{"formula": "Co2(PO4)F", "sg": "Cc", "xc": "r²SCAN+U", "theoretical min. direct gap [eV]": 3.74}